Calculated properties

cubic Fe₂NbHf in Fm3̄m, No. 225 was studied in r2SCAN meta-GGA, where its V/N equals 15 Å3/atom.
Within r2SCAN meta-GGA, tetragonal Al₄Ir₃Rh in I4/mmm, No. 139 is found to have a V/N of 13 Å3/atom.